DFT results

We ran r2SCAN on BiSiF<sub>7</sub> (P2<sub>1</sub>) and found that its electron Frohlich coupling is 6.30, its hole Frohlich coupling is 9.42 and its mean longitudinal polar phonon is 51 meV.